First-principles data

Formula, Symmetry, System, Functional, Remark, Result
amorphous InZnO_x (In/Zn = 2/1), -, "O atom (bonded to 4 In; 3.02 Å from the defect) at an O vacancy (charge +2; the missing O was bonded to 3 In and 1 Zn; nearest metals In at 2.3 Å, In at 2.3 Å, In at 2.6 Å, Zn at 2.7 Å and In at 3.3 Å)", HSE06 on r2SCAN geometries, such values missed their lab check; a learned potential made the glass; includes a lasting rearrangement of the glass, ¹⁷O C_Q 4.02 MHz
"hydroxylated wurtzite ZnO(0001), with 5.6 bridging OH per nm²", -, "reaction OH* + NH3 → NH2* + H2O (surface group's replacement), 1.08 nm² cell", ωB97M-V//r2SCAN+rVV10, not checked against measurements; the polar slab has an unscreened field; the product isn't quite the equation's, "overall reaction energy, from separated reactants to separated products 0.40 eV; energy of the adsorbed products relative to the separated reactants, before desorption -0.59 eV; energy cost of desorbing the gaseous product from the surface 0.99 eV"
wurtzite aluminum nitride, -, "nearest-neighbor Y_Al–B_Al pair, lowest formation energy configuration for each q", HSE06, not checked against measurements, "min eig(Pij), elastic dipole tensor, q = -1, EF − E_VBM = 0 (positive for expansion) -3.3 eV; elastic dipole P_mid (intermediate eigenvalue, positive for outward expansion of the crystal), charge -1, EF = VBM 10.6 eV; highest elastic dipole principal value for the defect with charge -1, Fermi level at the top of the valence band (expansion positive) 29.4 eV"
"a 3-atom Sn cluster on bare Ge(100), with buckled dimers (p(2×2))", -, "lowest form found, unreacted with the surface", rev-vdW-DF2, the same calculation in r2SCAN+rVV10 missed its lab check; the flat form isn't level, per-atom dissociation energy of the supported cluster into isolated adatoms 0.31 eV; energy cost of splitting off one atom as an isolated adatom 0.41 eV
molybdenum disilicide, I4/mmm, "Ca diffusing by the vacancy mechanism, occupying the Si lattice site, associated with a missing Si atom", optB86b-vdW on r2SCAN geometries, the same calculation in r2SCAN missed its lab check; may not be converged with the cell's size, activation energy of diffusion at a fixed vacancy concentration 0.31 eV
alpha-alumina, R-3c, "Si_Al defect, spin magnetic moments of 0 and 1 μB in charge states -1 and -2, respectively", r²SCAN, it has rearranged away from the named sites; from an extrapolated curve; such values missed their lab check, "energy released on relaxing charge state -2 from the equilibrium geometry of charge state -1 to its own 2.55 eV; Huang–Rhys factor in charge state -2, starting from the geometry of charge state -1 56"
h-boron nitride, P6_3/mmc, "Al_B defect, experimental lattice parameters, q = -1, S = 1/2, approximately Cs symmetry", r2SCAN on HSE06 geometries, this charge is never the stable one, spin population summed over all Al atoms 0.24 electrons; spin population summed over all B atoms 0.49 electrons; spin population summed over all N atoms 0.27 electrons
extra Co atom in phosphosilicate glass with one P to eight Si, -, "q = +2, ensemble mean over amorphous models, lowest-energy site in each", r²SCAN, this method missed its lab check; the glass is a bond-switching model, nearest-neighbor distance of Co 1.92 Å